crystal; method; volume [Å³/atom]
orthorhombic perovskite BaHfS3; PBEsol; 23.8